Computed values

Compound & Symmetry & Method & Heat of formation [eV per atom] \\
\hline
ZrTi2Ni4As4 & Pm, no. 6 & r2SCAN & -0.78 \\